Calculated properties

1. reaction Ti(CH3)(Cp)* → Ti(CH3)* + (Cp)* on Si-terminated C54-TiSi2(111): harmonic transition-state theory on optB88-vdW//rev-vdW-DF2 (remark: the same calculation in rev-vdW-DF2 missed its lab check on barriers; the surface itself rearranges) log10 k_b (s⁻¹ per site, unit coverages) at 300 °C 5.7
2. the reaction AlH2F* → AlH2* + F* on Al-terminated γ-TiAl(110): harmonic transition-state theory on r2SCAN+rVV10//rev-vdW-DF2 (remark: the same calculation in rev-vdW-DF2 missed its lab check on barriers; the slab's lower magnetic state isn't used) log10 k_b (s⁻¹ per site, unit coverages) at 300 °C 11.6, log10 of the fraction of gas-phase collisions with the surface that lead to reaction at 300 °C 0.0
3. the reaction Mo((CH3)3CN)2(N(CH3)2)2* → Mo((CH3)3CN)(N(CH3)2)2* + (CH3)3CN* on Mo(110) precovered with 9.1 O per nm², 1.75 nm² cell: harmonic transition-state theory on optB88-vdW//rev-vdW-DF2 (remark: the same calculation in rev-vdW-DF2 missed its lab check on clean surfaces' barriers) log10 k_b (s⁻¹ per site, unit coverages) at 300 °C -12.7, log10(s_r) at 300 °C, with s_r the reactive sticking coefficient without blocking by the layer 0.0
4. BO_ads → B_ads + O_ads on Al3Sc(111), Al/Sc-terminated: harmonic transition-state theory on rev-vdW-DF2 (remark: this method missed its lab check on barriers; the surface itself rearranges; an adsorbed atom has sunk below the surface; the saddle has no imaginary mode on a rigid slab) log10 k_b (s⁻¹ per site, unit coverages) at 300 °C 1.1
5. reaction Rh(acac)3* → Rh(CH3C(O)CHC(CH2)O)(acac)2* + H* on Rh(111) precovered with 23.5 B per nm², 1.57 nm² cell, acac: acetylacetonate: harmonic transition-state theory on optB88-vdW//rev-vdW-DF2 (remark: the same calculation in rev-vdW-DF2 missed its lab check on clean surfaces' barriers; the surface itself rearranges; the layer rearranges into a higher form than its reference, and a lower one may exist; the layer has a lower arrangement that the search missed; the search may have missed a lower arrangement of the layer) log10 k_b (s⁻¹ per site, unit coverages) at 300 °C -16.6
6. C2H6* → 2 CH3* on Si-terminated NiSi2(111): harmonic transition-state theory on RPBE//rev-vdW-DF2 log10 k_b (s⁻¹ per site, unit coverages) at 300 °C -11.9, log10 of the fraction of gas-phase collisions with the surface that lead to reaction at 300 °C -21.2
7. reaction HCl* + O* → OH* + Cl* on Sc/Si-terminated ScSi(010) (axes c < a < b): harmonic transition-state theory on optB88-vdW//rev-vdW-DF2 (remark: the same calculation in rev-vdW-DF2 missed its lab check on barriers; the program warned about an electronic state; only an estimate, as no saddle converged; a reactant or product has no intact minimum) log10 k_b (s⁻¹ per site, unit coverages) at 300 °C -7.7
8. HCN(ads) → CH(ads) + N(ads) on Al-terminated θ-phase CuAl2(001): harmonic transition-state theory on r2SCAN+rVV10//rev-vdW-DF2 (remark: the same calculation in rev-vdW-DF2 missed its lab check on barriers) log10 k_b (s⁻¹ per site, unit coverages) at 300 °C -9.8, log10 of the fraction of gas-phase collisions with the surface that lead to reaction at 300 °C 0.0
9. surface reaction AlH(CH3)2Cl* + RuCl3* ⟶ Al(CH3)2Cl* + RuHCl3* on the Al-terminated RuAl(100) slab: harmonic transition-state theory on r2SCAN+rVV10//rev-vdW-DF2 (remark: the same calculation in rev-vdW-DF2 missed its lab check on barriers; the barrier may be far too high, as the path may not begin at the reactant's lowest pose) log10 k_b (s⁻¹ per site, unit coverages) at 300 °C 1.5
10. SiI transfer from adsorbed cyclo[C(CH2CH3)(SiI)CHCHCHCH] to the Si-terminated IrSi(011) surface (axes b < a < c) to leave adsorbed EtCp: harmonic transition-state theory on r2SCAN+rVV10//rev-vdW-DF2 (remark: the same calculation in rev-vdW-DF2 missed its lab check on barriers; an adsorbate has partly split) log10 k_b (s⁻¹ per site, unit coverages) at 300 °C 5.7
11. elementary step *NH3 + *Cl → *NH2 + *HCl on the Si-terminated RhSi(011) surface (MnP structure, b < a < c): harmonic transition-state theory on r2SCAN+rVV10//rev-vdW-DF2 (remark: the same calculation in rev-vdW-DF2 missed its lab check on barriers) log10 k_b (s⁻¹ per site, unit coverages) at 300 °C 12.5
12. Mo(NH2)Cl(a) + H(a) → Mo(NH2)(a) + HCl(a) step on a β-Mo2N(001) slab with both Mo and N in the terminating layer: harmonic transition-state theory on r2SCAN+rVV10//rev-vdW-DF2 (remark: the same calculation in rev-vdW-DF2 missed its lab check on barriers; the saddle is only one stage's, and another may be higher; DFT didn't follow the whole path) log10 k_b (s⁻¹ per site, unit coverages) at 300 °C 8.4
13. loss of one H atom from adsorbed SiHF3 to the Ir(211) surface, leaving SiF3* and H*: harmonic transition-state theory on RPBE//rev-vdW-DF2 (remark: it probably has a faster way to split; DFT didn't follow the whole path) log10 k_b (s⁻¹ per site, unit coverages) at 300 °C -9.9, log10 of the fraction of gas-phase collisions with the surface that lead to reaction at 300 °C -12.7
14. loss of one O atom from adsorbed WOI to the W(110) surface, leaving WI* and O*: harmonic transition-state theory on r2SCAN+rVV10//rev-vdW-DF2 (remark: the same calculation in rev-vdW-DF2 missed its lab check on barriers; a pose with a barely broken bond is lower; a lower minimum than the products' lies just after the saddle) log10 k_b (s⁻¹ per site, unit coverages) at 300 °C 7.1
15. AlClI2* → AlI2* + Cl* on Al/Ni-terminated NiAl(110): harmonic transition-state theory on rev-vdW-DF2 (remark: this method missed its lab check on barriers) log10 k_b (s⁻¹ per site, unit coverages) at 300 °C 11.4, log10 of the fraction of gas-phase collisions with the surface that lead to reaction at 300 °C 0.0
16. the reaction AlHF* → AlH* + F* on Al/Rh-terminated RhAl(110): harmonic transition-state theory on optB88-vdW//rev-vdW-DF2 (remark: the same calculation in rev-vdW-DF2 missed its lab check on barriers) log10 k_b (s⁻¹ per site, unit coverages) at 300 °C 11.4
17. bromine transfer from adsorbed SiBrN(CH3)2 to the Si-terminated (10-11) surface of hexagonal MoSi2 to form adsorbed SiN(CH3)2: harmonic transition-state theory on rev-vdW-DF2 (remark: this method missed its lab check on barriers; the surface itself rearranges) log10 k_b (s⁻¹ per site, unit coverages) at 300 °C 4.7
18. surface reaction Ta(CH3)3Cl2* + Al(CH3)2* ⟶ Ta(CH3)3Cl* + Al(CH3)2Cl* on the Al-terminated Al3Ta(110) slab: harmonic transition-state theory on r2SCAN+rVV10//rev-vdW-DF2 (remark: the same calculation in rev-vdW-DF2 missed its lab check on barriers; only an estimate, as no saddle converged) log10 k_b (s⁻¹ per site, unit coverages) at 300 °C -7.4
19. conversion of adsorbed WCl6 and adsorbed SiI3 into adsorbed WCl5 and adsorbed SiClI3 on Si-terminated tetragonal WSi2(112): harmonic transition-state theory on rev-vdW-DF2 (remark: this method missed its lab check on barriers; an adsorbate has partly split; only an estimate, as no saddle converged; further bonds break past the saddle) log10 k_b (s⁻¹ per site, unit coverages) at 300 °C -1.3
20. SiCl2I2(ads) → SiClI2(ads) + Cl(ads) on TiSi(210) (Si termination, b < c < a setting): harmonic transition-state theory on rev-vdW-DF2 (remark: this method missed its lab check on barriers; it probably has a faster way to split; no saddle was found on the path) log10 k_b (s⁻¹ per site, unit coverages) at 300 °C 4.3, log10 of the fraction of gas-phase collisions with the surface that lead to reaction at 300 °C 0.0
21. the reaction SiH2I2* → SiHI2* + H* on Ni-terminated δ-Ni2Si(100) (axes b < a < c): harmonic transition-state theory on optB88-vdW//rev-vdW-DF2 (remark: the same calculation in rev-vdW-DF2 missed its lab check on barriers; it probably has a faster way to split) log10 k_b (s⁻¹ per site, unit coverages) at 300 °C 9.1, log10 of the fraction of gas-phase collisions with the surface that lead to reaction at 300 °C 0.0
22. loss of one H atom from adsorbed SiHCl to the Ru(0001) surface, leaving SiCl* and H*: harmonic transition-state theory on RPBE//rev-vdW-DF2 log10 k_b (s⁻¹ per site, unit coverages) at 300 °C 10.4
23. SiHI3_ads → SiHI2_ads + I_ads on silicon-terminated TaSi2(10-12): harmonic transition-state theory on r2SCAN+rVV10//rev-vdW-DF2 (remark: the same calculation in rev-vdW-DF2 missed its lab check on barriers; the surface itself rearranges) log10 k_b (s⁻¹ per site, unit coverages) at 300 °C -3.1
24. step c-[CH2CH2CHCHCH2CHCHCH](ad) → c-[CH2CHCHCHCH2CHCHCH](ad) + H(ad) on the Si-terminated (011) facet of PtSi (b < a < c): harmonic transition-state theory on RPBE//rev-vdW-DF2 log10 k_b (s⁻¹ per site, unit coverages) at 300 °C 2.8
25. the reaction SiH2I* → SiHI* + H* on Co/Si-terminated CoSi(100): harmonic transition-state theory on r2SCAN+rVV10//rev-vdW-DF2 (remark: the same calculation in rev-vdW-DF2 missed its lab check on barriers; a bond is so stretched that an adsorbate may be little more than its pieces; the slab's lower magnetic state isn't used) log10 k_b (s⁻¹ per site, unit coverages) at 300 °C 12.8
26. the reaction NH3* + F* → NH2* + HF* on Si-terminated CoSi2(111): harmonic transition-state theory on r2SCAN+rVV10//rev-vdW-DF2 (remark: the same calculation in rev-vdW-DF2 missed its lab check on barriers) log10 k_b (s⁻¹ per site, unit coverages) at 300 °C 9.1